Calculated properties

With r2SCAN, we obtain for the interstitial-interstitial C–N complex in Rh (space group Fm-3m) (108-site cell, pair separation 4.67 Å, no common host neighbours, C with 6 and N with 6 Rh neighbours) (remark: not checked against measurements) a binding energy E_b (positive values indicate an attractive interaction) of -0.026 eV.
With CCSD(T)//ωB97X-D3(BJ), we obtain for the gas-phase dissociative electron attachment e⁻ + GaMe2Ph → GaMe2⁻ + Ph (remark: not checked against measurements) a thermochemical threshold at 0 K of 2.80 eV.
With RPBE on rescaled PBEsol geometries, we obtain for triangular Ir_6 adatom clusters on the (111) surface of Ir (space group Fm-3m) (one enclosed by square-microfacet (A) steps and the other by triangular-microfacet (B) steps, both one atom high on bulk lattice sites, without reconstruction, 6×6 slab supercell) (remark: not checked against measurements; includes the corners and the periodic images) a relative energy of the island with A-type edges with respect to the one with B-type edges of 534 meV and an excess energy of the island bounded by A steps over that bounded by B steps, per atomic spacing of total edge length of 51.4 meV.
With HSE06, we obtain for Ca on Ga's site next to interstitial Ga in beta-Ga2O3 (space group C2/m) (charge +1, spin 1/2, on the Ga site with 6 O at a mean 2.00 Å, about C1 symmetry, nucleus: O with 4 Ga at 1.90 to 2.11 Å, 2.92 Å from the atom with the most spin) (remark: this charge is never the stable one) a ¹⁷O principal hyperfine coupling constant (smallest in magnitude) of -69.7 MHz, a ¹⁷O HFC principal value A_ii (second largest in magnitude) of -69.7 MHz, a largest-magnitude principal value of the ¹⁷O hyperfine tensor of -99.8 MHz and a core-polarisation term of the isotropic ¹⁷O HFCC of 7.07 MHz.
With rev-vdW-DF2, we obtain for Me-amd adsorbed on Al/Ru-terminated RuAl(110) (Me-amd: N,N'-dimethylacetamidinate) (remark: this method missed its lab check) an energy of formation from CH₄(g), NH₃(g) and H₂(g) of 2.80 eV.
Calculations on the reaction 5 Ti(CH3)Cl3(g) + 3 SiCl4(g) + 16 H2(g) → Ti5Si3(s) + 5 CH4(g) + 27 HCl(g) with RPBE//rev-vdW-DF2 (remark: this method missed its lab check, putting depositions too far uphill) yield a reaction energy (electronic) of 16.32 eV, a free energy of reaction, ΔG_r, at 200 °C and a partial pressure of 1 bar for each gas of 11.71 eV, a free energy of reaction, ΔG_r, at 300 °C and a partial pressure of 1 bar for each gas of 10.64 eV and a free energy of reaction, ΔG_r, at 400 °C and a partial pressure of 1 bar for each gas of 9.59 eV.
With PW6B95-D3(BJ)//ωB97X-D3(BJ), we obtain for gas-phase silyl group transfer between MoO₂F₂ and Si₂Cl₆ producing MoO₂(SiCl₃)F and SiCl₃F (remark: not checked against measurements; a species has a lower, rearranged form) a heat of reaction ΔH at 298 K of -26.2 kJ mol⁻¹.
With DD-PBE0 on HSE06 geometries, we obtain for Cl on O's site next to Mg on Zr's site in monoclinic ZrO2 (space group P21/c) (charge 0, spin 1/2, on the O site with 3 Zr at a mean 2.09 Å, about C1 symmetry, nucleus: Zr with 6 O at 2.05 to 2.25 Å and 1 Cl at 2.67 Å, 5.1 Å from the atom with the most spin) (remark: this charge is never the stable one; the isotropic part is numerically unsure by about 3 MHz; the isotropic part lacks core polarization) an isotropic component of the ⁹¹Zr hyperfine tensor of -2.55 MHz.
With PBEsol on r²SCAN+rVV10 geometries, we obtain for a wurtzite AlN(0001) thin-film capacitor with its top and bottom Pt(111) electrodes shorted together (8 cation planes thick, fcc Pt strained to fit the film, abrupt single-domain model, with 2/3 N added for each outermost cation at its top interface, polarized away from the top interface) (remark: the same calculation in HSE06 missed its lab check; an electrode reconstructed) an electron barrier height for polarization directed away from the interface of 3.28 eV, an n-type Schottky barrier with polarisation pointing towards the interface of 2.98 eV, a hole Schottky barrier height with polarization pointing away from the interface of 0.93 eV and a hole Schottky barrier height with polarization pointing toward the interface of 1.23 eV.
Calculations on the scission of the germanium–oxygen bond in Ge(OH)F₂-OSiH₃ (a molecular model for the oxide of SiGe) by HCl in water (associative mechanism, 3 additional explicit waters, preformed etchant complex at 1 mol/L) with r²SCAN-D4/SMD//B3LYP-D4 (remark: this method missed its lab check; another path, with a much lower barrier, may be taken instead) yield an overall free-energy barrier ΔG‡ (25 °C, largest climb from the reactants or any earlier minimum) of 34.3 kJ mol⁻¹ and a decadic logarithm of the Eyring–Polanyi rate per bond in s⁻¹ at 25 °C with the pre-formed etchant complex at 1 mol dm⁻³ of 6.8.
Calculations on the aqueous cleavage of the Si-Si bond of SiH2-Si on an edge of a ten-atom cage cut from silicon and capped with H, as on a (100) face (a cluster model of silicon) by water (helped by H3PO4) (3 further explicit waters, etchant at 1 mol/L, direct path with no adduct) with ωB97M-V/SMD//B3LYP-D4 (remark: this method missed its lab check) yield an overall free-energy barrier ΔG‡ (25 °C, largest climb from the reactants or any earlier minimum) of 128.3 kJ mol⁻¹, a log10(k_Eyring/s⁻¹) per bond at 25 °C with 1 mol/L etchant of -9.7 and a log10 of the dilute-limit bimolecular TST rate constant per bond in M⁻¹ s⁻¹ at 25 °C of -9.7.
With r2SCAN, we obtain for an O atom (bonded to 1 In, 1 Ga and 1 Zn; 3.37 Å from the defect) at an O vacancy (charge 0; the missing O was bonded to 1 Ga and 3 Zn; nearest metals Ga at 1.4 Å, Zn at 1.7 Å, Zn at 1.8 Å, Zn at 2.5 Å and Zn at 3.5 Å) in amorphous oxide with a metal composition of In:Ga:Zn = 1:3:6 (remark: such values missed their lab check; a learned potential made the glass) a C_Q(¹⁷O) of 4.86 MHz and an asymmetry parameter η of the electric field gradient tensor of 0.34.
With HSE06, we obtain for a Si vacancy (V_Si) near the interface of a coherent Si₀.₅Ge₀.₅ film on Si(001) (site with 4 bonded Si neighbours, 2.0 Å into Si from interface 1) (remark: one site in one model; one charge is only metastable; a nearby site is lower; a lower state of another sort isn't counted; this method missed its lab check) a thermodynamic charge-state transition energy (+2/0) from the top of the silicon valence band of 0.09 eV, an E_CBM(Si) − ε(+2/0) of 1.03 eV, an energy of the +1/0 transition level relative to the valence-band edge of Si₀.₅Ge₀.₅ of -0.43 eV, a trap level (+1/0) below E_C of Si₀.₅Ge₀.₅ of 1.16 eV, a thermodynamic charge-state transition energy (+1/0) from the top of the silicon valence band of 0.08 eV and an E_CBM(Si) − ε(+1/0) of 1.04 eV.
Calculations on the etch step (*O)2SiF2 + HF(g) + HF(g) → (*O)SiF3 + *OH + HF(g) (HF breaking the Si-O back bond, with a second HF as the proton's relay; once the site has reacted with 1 HF) on α-cristobalite SiO2(101) with 4.9 NH2 per nm² (1.63 nm² cell) with HSE06-D3(BJ)//r²SCAN+rVV10 (remark: the surface is metastable, as it has a lower form) yield a theoretical pre-reaction bandgap of the thin slab with surface states of 6.05 eV, an energy of the highest occupied state of the initial slab, referenced to vacuum of -6.88 eV, a pre-reaction lowest unoccupied energy level of the slab with respect to vacuum of -0.83 eV, a theoretical band gap E_g of the thin slab after reaction (surface states included, any gas-phase product removed) of 5.89 eV, a vacuum-referenced energy of the slab's highest occupied state after reaction and desorption of any volatile product of -6.75 eV and a position of the slab's lowest empty electronic level after the step and loss of any gaseous product (vacuum level set to zero) of -0.86 eV.
Calculations on an O atom (bonded to 3 Ga at 1.87 to 1.98 Å) in amorphous gallium zinc oxide with an atomic Ga:Zn ratio of 5:1 (undefected host, quenched structure no. 4) with HSE06 on r²SCAN geometries (remark: such values missed their lab check; a learned potential made the glass) yield a C_Q(¹⁷O) of 5.29 MHz.
Calculations on an extra Ta atom in amorphous Si3N4 (charge +3, Fermi level at mid-gap, mean over cells' lowest sites) with DD-PBE0 on r²SCAN geometries (remark: not checked against measurements; a learned potential made the glass; the guest binds to a flaw of the glass in some cells) yield an incorporation energy relative to an isolated Ta atom of -4.88 eV.
With r²SCAN+rVV10, we obtain for a 5-atom Nb cluster on bare Ge(100), with buckled dimers (p(2×2)) (lowest form found, unreacted with the surface) (remark: this method missed its lab check; may include a change of the surface itself; an atom lies within the surface; rests on an intact structure that is metastable against reacting with the surface) a binding energy per atom relative to isolated adatoms (positive = bound) of 0.14 eV and a detachment energy of one atom to an isolated adatom of -0.53 eV.
Calculations on the reaction of adsorbed Ta(NH)Br₃ with adsorbed H to form adsorbed Ta(NH)Br₂ and HBr on the N-terminated (10-11) surface of ε-TaN with optB88-vdW//rev-vdW-DF2 (remark: the same calculation in rev-vdW-DF2 missed its lab check; the path's real top is probably higher; only an estimate, as no saddle converged) yield an activation barrier from reactants adsorbed at infinite separation of 1.78 eV.
With PBEsol on r²SCAN geometries, we obtain for a calcium dopant on a titanium site (Ca(Ti)) in TiN (space group Fm-3m) (element-rich limits at μ_i = μ_i(pure element) or where a vacancy formation energy reaches zero, other compounds neglected) (remark: not checked against measurements) a Ca impurity formation energy in the Ti-rich limit, referenced to bulk Ca of 1.31 eV and a Ca impurity formation energy in the N-rich limit, referenced to bulk Ca of -1.22 eV.
Calculations on H₃PO₄ + TiF₃(NH₂) → NH₃ + TiF₃(OP(O)(OH)₂) in aqueous solution (purely implicit solvation in pure water, undissociated molecules at 1 M) with PBE0-D3(BJ)/SMD//B3LYP-D4 (remark: checked against only a few measurements) yield a ΔG_rxn at 25 °C of -42.9 kJ mol⁻¹.
With r²SCAN+rVV10, we obtain for the band of the Al-Cl stretch of Cl bonded to Al and Mo (mixed with the antisymmetric Mo-Cl stretch of Cl bonded to Al and Mo; Al-Mo stretch of Mo bonded to four Al and four Cl; 3 modes per cell) at the reacting site before the step MoCl4* → MoCl3* + Cl* (earlier: MoCl5 dissociates at its bond to Cl) on pristine Al(111) (cell covering 1.1 square nanometres) (remark: not checked against measurements) an integrated IR absorption intensity per cell, polarised along the surface normal of 11 km/mol.
Calculations on the copper interstitial (Cuᵢ) in CaF₂ (space group Fm-3m) (in the lowest-energy configuration along its migration path) with r2SCAN (remark: a rival form or path lies close; the supercell may bias an open shell's anisotropy; not checked against measurements) yield a lowest principal value of the defect elastic dipole, q = +2, Fermi energy at the valence-band maximum (expansion positive) of 8.2 eV, an intermediate principal value of the elastic dipole tensor (positive = expansive) for charge state +2, Fermi level at the VBM of 10.9 eV and a maximum eigenvalue of the elastic dipole tensor P_ij for q = +2 and E_F = E_VBM (positive = expansive) of 13.2 eV.
With r2SCAN, we obtain for an O atom (bonded to 3 In and 1 Ga at 1.93 to 2.49 Å) in amorphous indium gallium oxide with an atomic In:Ga ratio of 2:1 (undefected host, quenched structure no. 4) (remark: such values missed their lab check; a learned potential made the glass; the sign means little, as η is near 1) a C_Q(¹⁷O) of 3.83 MHz and an asymmetry parameter η of the electric field gradient tensor of 0.94.
Calculations on the step along [011] on the (100) surface of Ni (space group Fm-3m) (unreconstructed, one layer high, from the vicinal (7 -1 1) surface with terraces 8.6 Å wide) with LDA on rescaled PBEsol geometries (remark: the same calculation in r2SCAN+rVV10 missed its lab check) yield an E_step per period along the step of 218 meV and a step formation energy β per unit length of 90.1 meV/Å.
With r2SCAN, we obtain for the recoil ejection of WF from the surface of initially bare W(110), then modified (added F: 1.2 per nm²) (kick along the outward normal to the group WF as a whole with ligands that it shared with its neighbours, which has 10 W-W and 1 F-W bonds to the surface and whose W lies 1.62 Å below the highest atom, 0.85 nm² cell at 0 K) (remark: this method missed its lab check on differences between elements' cohesive energies) a frozen-fragment dissociation energy for loss of neutral WF of 10.25 eV.
Calculations on S on P's site next to interstitial H in zinc-blende InP (space group F-43m) (charge 0) with r2SCAN yield a Bader charge of one In atom 0.6 Å from the defect center of 0.87 e, a 3-atom average of the P net atomic charge (Bader) at 2.6 Å from the defect center of -0.81 e, a 3-atom average of the In net atomic charge (Bader) at 4.1 Å from the defect center of 0.87 e, a 3-atom average of the In net atomic charge (Bader) at 4.2 Å from the defect center of 0.89 e and a 4-atom average of the P net atomic charge (Bader) at 4.9 Å from the defect center of -0.81 e.
With LAK on r²SCAN geometries, we obtain for an In atom (bonded to 5 O; 3.88 Å from the defect) at an O vacancy (charge +2; the missing O was bonded to 1 In and 2 Ga; nearest metals Ga at 1.9 Å, In at 2.2 Å, Ga at 2.3 Å, Ga at 3.2 Å and Ga at 3.3 Å) in amorphous In-Ga oxide (In:Ga = 1:5) (remark: such values missed their lab check, which had only other elements; a learned potential made the glass; the sign means little, as η is near 1) a C_Q(¹¹⁵In) of 196 MHz.
With optB88-vdW on rev-vdW-DF2 geometries, we obtain for an ordered monolayer of the carboxylic acid C11H5F17O2 (R-COOH → RCOO* + ½ H2, R = 1H,1H,2H,2H-perfluorodecyl) on bare WC(0001), ending in W (2.73 molecules/nm², 1 per cell) (remark: not checked against measurements; noisy by about 0.05 eV) a substrate workfunction (WF) before SAM deposition of 5.08 eV.
Calculations on rs-ZnO with 16.7 cation% Ca (unstressed, disorder represented by a single Zn₄₀Ca₈O₄₈ quasirandom cell) with r²SCAN+rVV10 yield a mean Bader charge on Zn atoms of 1.31 e, a mean Bader charge on Ca atoms of 1.52 e and a mean Bader charge on O atoms of -1.35 e.
Calculations on the hafnium-hafnium pair (Hf(Ge)–Hf(Ge)) in α-quartz GeO₂ (space group P3₁21) (charge +1, spin 1/2, about C1 symmetry, nucleus: Ge with 4 O at 1.73 to 1.74 Å, 3.36 Å from the atom with the most spin) with r²SCAN on HSE06 geometries (remark: a lower, rearranged state exists) yield a net unpaired spin inside the atomic Voronoi polyhedron of -0.001 electrons.
With rev-vdW-DF2//r²SCAN+rVV10, we obtain for the removal of one surface atom as GaO(g) on O adsorbed on clean GaAs(110), coverage 17.7 nm⁻² (simulation cell with a 1.35 nm² cross-section parallel to the surface) (remark: not checked against measurements; a rebuilt layer, which a real surface needn't reach; an upper bound) a lowest removal energy found among the sites, with any ligands supplied by the surface of 5.63 eV.
Calculations on a bismuth dopant on a silicon site (Bi(Si)) in sinoite (Si₂N₂O) (total magnetic moment 0 μB for q = -1 and 1 μB for q = -2) with DD-r²SCAN (remark: it has rearranged away from the named sites; one charge is never the lowest (negative U); such values missed their lab check) yield a vertical electron photoionization energy of the defect in charge state -2 of 2.46 eV and a vertical optical emission energy, defect to valence band, charge -2 before capture of 5.59 eV.